{"formula": "La₂Cu₂O₅(100) surface", "sg": "Pbam, orthorhombic", "case": "thickness t = 10.8 Å", "xc": "HSE03", "calculated band gap [eV]": 0.00}